Computed values

Formula	Symmetry	Method	Remark	Mixing energy relative to MgSe and CdSe in the F-43m structure [meV per atom]
MgCd3Se4	P-43m	LDA	-	1.829
ordered Mg<sub>0.75</sub>Cd<sub>0.25</sub>Se	No. 215	HSE06	doubtful: it includes the strain energy of another functional's geometry	0.601